With revPBE, we obtain for Hf1 N3 Ti1 Zr1 (space group Imm2, orthorhombic) a calculated band gap of 0.00 eV.

Calculations on a 2D form of S3 Sb2 (space group Pnma, orthorhombic) (N = 3 layers) with PBE+D3(BJ) yield a calculated band gap of 1.22 eV. In the lab, bulk S3 Sb2 (orthorhombic, Pnma) shows a band gap of 1.7 eV (300 K).

With r²SCAN, we obtain for a 2D form of Mo2 S6 W1 a calculated band gap of 1.84 eV.

Calculations on a sheet of ScInSb4Se8Br2 with HSE06 yield a calculated band gap of 1.78 eV.